Simulation summary

With r²SCAN+D3(BJ)-ATM, we obtain for ordered Mg0.25Zn0.75S0.5Se0.5 (P3m1) (remark: doubtful: it includes the strain energy of another functional's geometry) a formation energy of -1.05 eV per atom.